CsCu3Te2 [C2/m] by r²SCAN -> mass per unit volume 6.21 g/cm3, energy relative to competing phases 26 meV/atom, cohesive energy 3.23 eV per atom